Calculated properties

Na₂AcPuO₆ (space group P2₁/c) was studied in r²SCAN, where its minimum Pu–O interatomic distance equals 1.98 Å, its minimum Na–O interatomic distance equals 2.34 Å and its minimum Ac–O interatomic distance equals 2.43 Å.